DFT results

MgCd3HgTe5 (Cm)
functional: PET-OMat-S (machine-learned potential)
formation energy: -0.48 eV per atom